Formula & System & Theory & Remark & Frozen-atom removal energy (to take neutral HfCl3 far away with every atom frozen) [eV] \\
\hline
bare amorphous HfO2 plus 5.0 HCl/nm² & recoil ejection of HfCl3 from the surface, HfCl3 incl. shared ligands, outward surface-normal kick, 3 Hf-O, 2 Cl-Hf surface bonds, Hf 2.27 Å below the top atom, 1.19 nm² cell, 0 K & RPBE on r2SCAN geometries & not checked against measurements; a learned potential made the glass & 10.63 \\